Calculated properties

Tl3Ca2CeS6 (C2/m, #12) by r2SCAN+rVV10 => calculated band gap 0.00 eV